{"formula": "missing nitrogen atom near the interface of Al₀.₂₅Ga₀.₇₅N coherently grown on GaN(0001)", "case": "depth 6.2 Å in GaN, interface 2 = N-polar (000-1) GaN meeting Al₀.₂₅Ga₀.₇₅N, 4 Ga nearest neighbours", "xc": "HSE06 hybrid DFT", "remark": "one site in one model", "net spin moment, q = +3 [μ_B]": 0.00, "minimum Ga–Ga distance across the vacancy (q = +3) [angstrom]": 3.87}
{"formula": "Ru(0001)-(2×2) with 0.25 ML of O in hcp sites", "case": "surface Ru atom (bonded to 9 Ru, and to Cl of the adsorbate; 1.2 Å below the adsorbate-free surface's top heavy atom; one of 3 alike) beside the adsorbed product of the step HfCl4 → HfCl3* + Cl*, surface coverage 0.99 nm⁻²", "xc": "PBEsol ΔSCF on r²SCAN+rVV10 geometries", "remark": "its lab check passed, but had no case like this; the product may have lower forms", "binding energy E_b of the ruthenium 3d5/2 level with respect to the Fermi energy after calibration to one experimental line [eV]": 279.76, "XPS chemical shift of Ru 3d5/2 from the substrate component [eV]": -0.23}
{"formula": "aluminum substituted on the hafnium site at the 180° domain wall on (100) in ferroelectric Pca2_1 Hf₀.₅Zr₀.₅O₂", "case": "wall preserving the tetragonal pattern and polar-layer registry, alternating cation layers stacked along c, defect of charge -1 at (0, 0, 0) in the nonpolar parent cell, one per 51 Å² of wall, oxygen shifting only within its metal tetrahedron as the wall advances", "xc": "LDA on r²SCAN+rVV10 geometries", "remark": "not checked against measurements; the fixed cell favours places midway through a step; depends on the cell's width; uncorrected for its images' field, which can attract the wall", "ΔE‡ of the domain-wall step through the defect, easier direction [eV]": 0.097, "domain-wall step barrier through the defect, harder direction [eV]": 0.099, "overall activation energy for the domain wall to cross the defect, easier direction [eV]": 0.304, "overall migration barrier of the domain wall past the defect in the harder direction [eV]": 0.327}
{"formula": "(101) surface of α-cristobalite SiO₂ with a single-silanol density of 4.9 nm⁻²", "case": "etch step (*O)3ZrF + H2O(g) → (*O)2ZrF(OH)···*OH (H2O adding across the Zr-O back bond; Zr in place of the reacting Si atom), 1.63 nm² surface cell", "xc": "r²SCAN+rVV10", "remark": "charges from the smooth valence density", "AIM atomic charge of the reacting Zr at the TS geometry [e]": 2.71, "AIM atomic charge of the reacting H at the TS geometry [e]": 0.67}
{"formula": "cubic molybdenum", "sg": "Im-3m", "case": "N hopping between interstitial positions, P_N₂ = 1 bar, hypothetical dilute solution with compound formation suppressed", "xc": "r²SCAN + harmonic transition-state theory", "remark": "this method missed its lab check on diffusivities", "log10 permeability in atoms/(m·s) at 100 °C": -1.0, "log10 permeability in atoms/(m·s) at 400 °C": 7.5, "log10 permeability in atoms/(m·s) at 800 °C": 11.5}
{"formula": "aluminum nitride", "sg": "P6₃mc", "case": "ordered In-for-Al substitution (1 per 8 Al sites), wurtzite, charge-neutral Al₇InN₈ supercell, space group P3m1, (10-10)[-12-10] shear, other stress components relaxed", "xc": "r2SCAN meta-GGA", "volumetric strain at a shear strain of 1.4% [%]": 0.0, "volumetric strain at a shear strain of 3.5% [%]": 0.0, "volumetric strain at a shear strain of 7% [%]": -0.1, "volumetric strain at a shear strain of 10.5% [%]": -0.4, "volumetric strain at a shear strain of 14% [%]": -0.7, "volumetric strain at a shear strain of 17.5% [%]": -1.2}
{"formula": "MgO", "sg": "Fm-3m", "case": "Cl on O's site, charge +1, no free-carrier scattering", "xc": "HSE06 (partly with r²SCAN force constants) + T-matrix and Boltzmann transport", "remark": "the same calculation in r2SCAN missed its lab check on dopants that give free carriers; the defect's scattering is probably a little low", "critical defect density n_c for a 10% loss of lattice thermal conductivity (LTC) at 300 K [per cm³]": 4e+19, "critical defect density n_c for a 50% loss of lattice thermal conductivity (LTC) at 300 K [per cm³]": 8.6e+20}
{"formula": "gaseous In(SH)", "case": "name: (sulfanyl)indium", "xc": "ωB97X-D3(BJ)", "E_ZPE [eV]": 0.219}
{"formula": "Pca2_1 ZrO₂:Ca with 3.12% Ca on the cation sublattice and 1.56% compensating plus 3.12% uncompensated V_O on the O sublattice", "case": "0 GPa, Zr₃₁CaO₆₁ quasirandom supercell, single configuration, single domain, 1-axis on the long axis, 3-axis on the polarization vector as defined from cubic fluorite", "xc": "HSE06 hybrid DFT", "remark": "not checked against measurements", "elastic modulus C44 [GPa]": 81, "elastic modulus C55 [GPa]": 70, "elastic modulus C66 [GPa]": 104}
{"formula": "aqueous-phase [MoO₂(C₃H₃O₄)₂(H₂O)]", "case": "distorted octahedral, singlet, ligand bound by 3 carboxyl O, protonated at carboxyl O ×2; ligand, in any protonation state: malonate", "xc": "B3LYP-D4/C-PCM with no outer waters", "O–H distance for the bond involving the most positive hydrogen atom [angstrom]": 0.979, "zero point energy E_ZP [kJ/mol]": 433.6, "CN of Mo": 6}
{"formula": "hexagonal niobium disilicide", "sg": "P6₄22", "case": "(10-10) surface plane, outer planes as cut: Nb/Si2/Si/Nb2 at depths of 0.0/0.7/1.3/2.1 Å", "xc": "optB88-vdW//rev-vdW-DF2", "remark": "not checked against measurements", "specific surface energy (at mid-range chemical potentials) [J m-2]": 2.45}
{"formula": "gas-phase ion-pair formation e⁻ + HfCl(NMe2)3 → HfCl(NMe2)2⁺ + NMe2⁻ + e⁻", "xc": "r²SCAN-D4//ωB97X-D3(BJ)", "remark": "not checked against measurements", "0 K thermochemical limit for the reaction [eV]": 9.55}
{"formula": "dissociation of adsorbed N₂ to 2 adsorbed N atoms on the Si termination of tetragonal MoSi₂(112)", "xc": "harmonic transition-state theory on optB88-vdW//rev-vdW-DF2", "remark": "the same calculation in rev-vdW-DF2 missed its lab check on barriers; the surface itself rearranges", "log10 of the forward rate constant in s⁻¹ at 200 °C": -1.4, "log10 of the forward rate constant in s⁻¹ at 300 °C": 0.4, "log10 of the forward rate constant in s⁻¹ at 400 °C": 1.7, "lg(k_rev/s⁻¹) at 300 °C, site-normalised, unit coverages": -11.8, "log10 of the reaction probability per gas-surface collision at 300 °C": -11.5}
{"formula": "nitrided SiO2 on the polar faces of 4H-SiC", "case": "Si atom (bonded to 4 O at 1.58 to 1.80 Å; 3.0 Å from the defect's centre; 3.8 Å into the amorphous SiO2 from the interface at the Si face (0001) of 4H-SiC) at an O vacancy (charge +2; 5.4 Å into the amorphous SiO2 from the interface at the Si face (0001) of 4H-SiC) in a stack", "xc": "HSE06 ΔSCF", "remark": "atoms' shifts narrowly missed their lab check; one small model of the interface; atoms move off their sites; the frozen core made Si's shifts 12% too large in test molecules", "E_B(Si 2p, with defect) − E_B(Si 2p, same atom without defect) [eV]": 2.03}
{"formula": "a-In-Ga-O (cation ratio In:Ga = 3:1)", "case": "In atom (neighbours O at 2.07, 2.16, 2.18, 2.31 and 2.37 Å; nearest metal In at 3.23 Å; 2.38 Å from the defect) at an O vacancy (charge +1; the missing O was bonded to 4 In; nearest metals In at 2.2 Å, In at 2.3 Å, In at 2.3 Å, In at 2.4 Å and In at 3.6 Å)", "xc": "LAK on r²SCAN geometries", "remark": "not checked against measurements; a learned potential made the glass; it may ionize in a larger cell; the isotropic part lacks core polarization; this form is never the stable one in HSE06", "isotropic hyperfine constant A_iso of ¹¹⁵In [MHz]": 292, "¹¹⁵In A-tensor principal value (smallest by absolute value) [MHz]": 279, "¹¹⁵In HFCC (intermediate-magnitude principal component) [MHz]": 280, "largest-magnitude principal value of the ¹¹⁵In hyperfine tensor [MHz]": 318}
{"formula": "capture of a free electron by vapor-phase AlH(OH₂) with dissociation to AlH⁻ + H₂O", "xc": "CCSD(T)//ωB97X-D3(BJ)", "remark": "not checked against measurements; a structure keeps a stray imaginary mode", "0 K thermochemical limit for the reaction [eV]": 0.16}